Simulation summary

| formula | space group | case | theory | remark | result |
|---|---|---|---|---|---|
| monoclinic HfO2 | P21/c, No. 14 | Lu_{Hf}–Ta_{Hf}, charge -1, spin 1/2, about C1 symmetry, nucleus: Hf with 7 O at 2.04 to 2.24 Å, 3.41 Å from the atom with the most spin | r2SCAN on HSE06 geometries | - | Voronoi atomic spin population ρ 0.011 electrons |
| α-cristobalite SiO2(101) with a single-silanol density of 4.9 nm⁻² | - | reaction O-SiH3* + tBuOH → O-SiH2(OtBu)* + H2 (co-reactant's ligand exchange; following O-H* + SiH3(NiPr2) → O-SiH3* + HNiPr2; the grafted Si is bonded to one O of the surface), periodic cell with a 1.63 nm² cross section | HSE06-D3(BJ)//r2SCAN+rVV10 with a CCSD(T) cluster correction | r2SCAN+rVV10 missed its lab check on barriers; a higher saddle may lie on the way | barrier height ΔE‡ referenced to the adsorbed reactant state 1.87 eV; energy of the transition state with respect to the infinitely separated reactants 0.92 eV; reverse barrier from the adsorbed products 2.33 eV |
| ordered AlSb0.5As0.5 | P-4m2, No. 115 | Ba_{Al}, ordered alloy | G0W0 from r2SCAN + r2SCAN+rVV10 relaxation energies | spin-orbit coupling matters here, and is left out; not converged with the cell's size; not checked against measurements | (+/0) level relative to the valence band maximum 0.25 eV |
| the reaction MoO2I2* → MoO2I* + I* on Si-terminated Mo5Si3(110) | - | - | rev-vdW-DF2 | this method missed its lab check; close to its periodic image, so may depend on the cell's size; it probably has a faster way to split; no saddle, as the path falls straight to the products | energy barrier of the proposed pathway from the adsorbed reactant 0.20 eV; E_max(proposed path) − E(gas-phase reactant) -3.24 eV |
| otherwise H-terminated GaN(0001) | - | reaction SiH3* + H* → SiH4(g) (recombinative desorption) at two neighbouring top atoms (Ga-SiH3 and Ga-H), θ(H) = 3/4, in-plane cell area 1.05 nm² | RPBE//r2SCAN+rVV10 | r2SCAN+rVV10 missed its lab check on barriers; a higher saddle may lie on the way; the saddle covers only a later part of the step; the surface rearranged as it relaxed | activation energy 2.25 eV; effective energy barrier including the desorption step (largest climb from any state to any later state) 2.25 eV |
| O vacancy near the SiO2 interface on the polar faces of 4H-SiC (model 3) | - | depth 5.2 Å in a-SiO2 from interface 2 with the C face (000-1) of 4H-SiC, site with 2 Si neighbours | TASK | one site in one model; not converged with the cell's size; the same calculation in HSE06 missed its lab check | U_eff (q = +1) -0.78 eV |
| indium-doped HfO2 in the polar Pca2_1 phase, In on 6.25% of cation sites with compensating V_O on 1.56% of O sites | - | (111)-oriented film at -2% biaxial strain, single Hf30In2O63 special quasirandom structure, lowest unconstrained polarization-switching path found for 32 formula units | HSE06 on r2SCAN+rVV10 geometries | not checked against measurements | polarization switching barrier 23.5 meV per formula unit |
| interstitial O near the Al2O3/Al0.25Ga0.75N(0001) interface | - | 0.5 Å into the Al0.25Ga0.75N from interface 1, the Ga face, (0001), of Al0.25Ga0.75N against Al2O3, bonded to 1 Al + 3 Ga at charge +2, bonded to 1 Al + 2 Ga at charge -2, Fermi level at the VBM of Al0.25Ga0.75N, against O2 molecules | HSE06 | one site in one model; not checked against measurements | formation energy of the defect with charge q = 0 0.69 eV |